Calculated properties

Q: What does DFT (LDA) give for Sc7GaN8 in I4/mmm (remark: doubtful: it includes the strain energy of another functional's geometry)?
A: The formation energy is -2.12 eV per atom.

Task: estimate the optPBE-vdW result for PtPdPb in C2/m.
Answer: formation energy -0.12 eV per atom

Q: What does DFT-PBEsol give for Ca2AgAu in Amm2?
A: The formation energy is -0.54 eV per atom.

Task: estimate the DFT-r2SCAN result for GeTiO4 in C2221.
Answer: formation energy -2.46 eV per atom

Q: What does DFT-r2SCAN give for CaAuZn3 in I4mm?
A: The formation energy is -0.41 eV per atom.

Q: What does MACE-MPA-0 (machine-learned potential) give for BaLaAgS3 in Cmcm?
A: The formation energy is -1.68 eV per atom.

Q: What does DFT-PBEsol give for InPdAu6 in I4/mmm?
A: The formation energy is -0.15 eV per atom.

Task: estimate the MACE-MPA-0 (machine-learned potential) result for Th4Si3GeSe4 in C2/m.
Answer: formation energy -1.23 eV per atom